Formula & Symmetry & System & Method & Remark & Calculated band gap narrowing [eV] & Valence band edge relative to the perfect crystal's [eV] & Conduction band edge relative to the perfect crystal's [eV] \\
\hline
Si & Fd-3m & coherent twin boundary on (111), in-plane biaxial strain of −2% (negative = compressive), periodic array with 35 Å spacing & TASK on r²SCAN geometries & not checked against measurements; a shift away from the gap comes only from the repetition & -0.045 & 0.027 & 0.072 \\
aluminum antimonide (AlSb) & F-43m & coherent twin boundary on (111), rotation twin, +3% strain along the plane normal (tension positive), mechanical work at that constant stress taken into account, period 36 Å & r2SCAN meta-GGA & not checked against measurements & 0.017 & 0.011 & -0.006 \\
BAs & F-43m & coherent twin boundary on (111), rotation twin, 2% biaxial tensile strain in the plane, repeat distance 36 Å & r2SCAN meta-GGA & not checked against measurements; a shift away from the gap comes only from the repetition & -0.031 & -0.009 & 0.022 \\
zinc sulfide (ZnS) & P6_3mc & I1 stacking fault on (0001), with a periodicity of 47 Å & HSE06 on r²SCAN geometries & a shift away from the gap comes only from the repetition & 0.005 & -0.001 & -0.006 \\